Crystal & Space group & System & Theory & Remark & Result \\
\hline
CrVN$_2$Cl$_2$ & P$\bar{6}$m2, no. 187 & - & rev-vdW-DF2 & not the ground state & lattice constant a 3.214 Å; lattice constant c 10.48 Å; density 3.573 g/cm³; mean distance to the nearest neighbour 2.062 Å \\
ordered Ga$_{0.2}$Al$_{0.8}$P & I$\bar{4}$m2, no. 119 & (001)-plane biaxial strain: -1% & PBE & - & lattice constant a 3.857 Å; lattice constant c 27.75 Å; density 2.675 g/cm³; mean distance to the nearest neighbour 2.375 Å; shortest distance from Al to its first shell of neighbours 2.372 Å; longest distance from Al to its first shell of neighbours 2.376 Å \\